1. ZnCd2Te3 (Cmc2_1, no. 36): LAK (remark: doubtful: it includes the strain energy of another functional's geometry) mixing energy relative to ZnTe and CdTe in the P63mc structure 3.588 meV atom⁻¹